DFT results

Ga2AlP3 (gallium aluminum phosphide) (I-4m2), under biaxial strain of -0.75% in the (001) plane by MACE-MPA-0 (machine-learned potential) -> lowest optical phonon at the zone centre (negative if imaginary) 90.40 cm⁻¹